| crystal | space group | functional | formation energy [eV/atom] |
|---|---|---|---|
| TaMoRu4Rh2 | P4/mmm | GGA-PBEsol | -0.22 |
| In2Al2AsSb3 | Pmm2 | GGA-PBEsol | -0.13 |
| Zr3NiCu2Al3 | P-62m | DFT-LDA | -0.56 |
| Ru2Pt | I4/mmm | MACE-MPA-0 (machine-learned potential) | 0.00 |
| Hf2ZrCN2 | I4/mmm | GGA-PBEsol | -1.62 |
| LaAgZnIn | F-43m | GGA-PBEsol | -0.38 |
| TiCu2Ag | P4mm | GGA-PBEsol | 0.02 |
| CsGaSe2 | C2/c | GGA-PBEsol | -0.97 |